{"formula": "bare C54-TiSi2(001)", "case": "Si atom (bonded to 3 H and Cl, and to Ti of the surface) of intact adsorbed SiH3Cl, coverage 0.64 per nm²", "xc": "PBEsol ΔSCF on r2SCAN+rVV10 geometries", "remark": "its lab check passed, but had no case like this; the thin slab distorts; the surface is metastable, as it has a lower form; at best metastable, as a reacted form is lower", "BE(Si 2p3/2) relative to the Fermi edge with single-line experimental calibration [eV]": 100.45, "Si 2p3/2 CLS relative to the substrate component [eV]": 1.29}
{"formula": "Si0.5Ge0.5(100)-(2×1) slab whose dimer atoms each carry one Cl", "case": "surface Si atom (bonded to Si and 2 Ge, and to C of the adsorbate; 2.0 Å below the adsorbate-free surface's top heavy atom) beside reacted MgCp2 (turned into C10H10ClMg (with Cl from the slab, on Cl and Si)), adsorbed at an areal density of 0.82/nm²", "xc": "HSE06 ΔSCF on r2SCAN+rVV10 geometries", "remark": "its lab check passed, but had no case like this; one random arrangement of the alloy; other products may be lower", "Si 2p3/2 core ionization energy (relative to the vacuum level of the surface with no adsorbate, calibrated using one experimental peak) [eV]": 105.64, "Si 2p3/2 CLS relative to the substrate component [eV]": 0.20}
{"formula": "clean (0001) surface of α-quartz SiO2, reconstructed into siloxane bridges", "case": "surface Si atom (bonded to 3 O, and to N of the adsorbate; 0.5 Å below the adsorbate-free surface's top heavy atom) beside the adsorbed product of the step Hf(NEtMe)4 → Hf(NEtMe)3* + NEtMe*, adsorbed at an areal density of 0.70/nm²", "xc": "r2SCAN ΔSCF on r2SCAN+rVV10 geometries", "remark": "its lab check passed, but had no case like this; the product may have lower forms; less sure, as electrons probably drifted into a level that the hole pulls down", "Si 2p3/2 core ionization energy (relative to the vacuum level of the surface with no adsorbate, calibrated using one experimental peak) [eV]": 109.25, "Si 2p3/2 CLS relative to the substrate component [eV]": 0.27, "final-state contribution to the Si 2p3/2 core-level shift relative to the substrate peak [eV]": -0.38}
{"formula": "amorphous Ta2O5 with a surface OH density of 4.7 nm⁻²", "case": "Si atom (in C5H16NSi, which has no bond to the surface; bonded to 3 C and N) of reacted SiMe3(NMe2) (turned into C5H16NSi (with H from the slab, with no bond to the surface)), adsorbed at an areal density of 0.79/nm²", "xc": "r2SCAN ΔSCF on r2SCAN+rVV10 geometries", "remark": "its lab check passed, but had no case like this; one small patch, and a learned potential made the glass; the surface is metastable, as it has a lower form; other products may be lower", "Si 2p3/2 core ionization energy (relative to the vacuum level of the surface with no adsorbate, calibrated using one experimental peak) [eV]": 106.48}
{"formula": "pristine β-Si3N4(0001)", "case": "surface Si atom (bonded to 4 N; 0.2 Å below the adsorbate-free surface's top heavy atom) beside reacted CF4 (split into CF2 (on N) and 2 × F (on Si)), adsorbed at an areal density of 0.67/nm²", "xc": "PBEsol ΔSCF on r2SCAN+rVV10 geometries", "remark": "its lab check passed, but had no case like this; the surface is metastable, as it has a lower form; other products may be lower", "Si 2p3/2 core ionization energy (relative to the vacuum level of the surface with no adsorbate, calibrated using one experimental peak) [eV]": 107.83, "Si 2p3/2 CLS relative to the substrate component [eV]": 1.11}
{"formula": "pristine Ru(0001)", "case": "Si atom (bonded to 2 H and 2 N) of intact adsorbed SiH2(NHtBu)2, adsorbed at an areal density of 0.63/nm²", "xc": "PBEsol ΔSCF on r2SCAN+rVV10 geometries", "remark": "its lab check passed, but had no case like this; at best metastable, as a reacted form is lower", "BE(Si 2p3/2) relative to the Fermi edge with single-line experimental calibration [eV]": 100.75}
{"formula": "Si(100)-(2×1) with every dimer capped by one OH and one H, the OH groups aligned on one side of the row", "case": "surface Si atom (bonded to 3 Si, and to F of the adsorbate; 2.9 Å below the adsorbate-free surface's top heavy atom) beside reacted SF4 (split into F2S (with no bond to the surface) and 2 × F (on Si)), adsorbed at an areal density of 0.85/nm²", "xc": "PBEsol ΔSCF on r2SCAN+rVV10 geometries", "remark": "its lab check passed, but had no case like this; the surface is metastable, as it has a lower form; other products may be lower", "Si 2p3/2 core ionization energy (relative to the vacuum level of the surface with no adsorbate, calibrated using one experimental peak) [eV]": 104.61, "Si 2p3/2 CLS relative to the substrate component [eV]": 0.90}
{"formula": "bare β-Ga2O3(010)", "case": "Si atom (in C3H9Si; bonded to 3 C, and to O of the surface) of reacted SiMe3Cl (split into C3H9Si (on O) and Cl (on Ga)), coverage 0.73 per nm²", "xc": "PBEsol ΔSCF on r2SCAN+rVV10 geometries", "remark": "its lab check passed, but had no case like this; the surface is metastable, as it has a lower form; other products may be lower", "Si 2p3/2 core ionization energy (relative to the vacuum level of the surface with no adsorbate, calibrated using one experimental peak) [eV]": 106.76}
{"formula": "bare (010) surface of NiSi (space group Pnma, b < a and b < c)", "case": "surface Si atom (bonded to 4 Ni and Si, and to O of the adsorbate; 0.1 Å above the adsorbate-free surface's top heavy atom; one of 2 alike) beside intact adsorbed Ti(OiPr)4, adsorbed at an areal density of 0.44/nm²", "xc": "PBEsol ΔSCF on r2SCAN+rVV10 geometries", "remark": "its lab check passed, but had no case like this; the thin slab distorts; the surface is metastable, as it has a lower form; partly dissociated, with a bond stretched by over 18%", "BE(Si 2p3/2) relative to the Fermi edge with single-line experimental calibration [eV]": 100.13, "Si 2p3/2 CLS relative to the substrate component [eV]": 0.37}
{"formula": "fluorinated monoclinic HfO2(-111), with 18.3 F per nm²", "case": "Si atom (bonded to 4 O) of intact adsorbed Si(OEt)4, coverage 0.76 per nm²", "xc": "r2SCAN ΔSCF on r2SCAN+rVV10 geometries", "remark": "its lab check passed, but had no case like this; the surface is metastable, as it has a lower form; a bond of the surface opens", "Si 2p3/2 core ionization energy (relative to the vacuum level of the surface with no adsorbate, calibrated using one experimental peak) [eV]": 109.71}
{"formula": "pristine Co(0001)", "case": "Si atom (bonded to 3 Co of the surface) of reacted SiI4 (split into Si (on Co) and 4 × I (on Co)), adsorbed at an areal density of 1.19/nm²", "xc": "RPBE ΔSCF on r2SCAN+rVV10 geometries", "remark": "its lab check passed, but had no case like this; other products may be lower", "BE(Si 2p3/2) relative to the Fermi edge with single-line experimental calibration [eV]": 99.06}
{"formula": "pristine Cu(111)", "case": "Si atom (bonded to N and 3 C) of intact adsorbed trimethyl(pyrrolidino)silane, adsorbed at an areal density of 0.67/nm²", "xc": "PBEsol ΔSCF on r2SCAN+rVV10 geometries", "remark": "its lab check passed, but had no case like this", "BE(Si 2p3/2) relative to the Fermi edge with single-line experimental calibration [eV]": 100.69}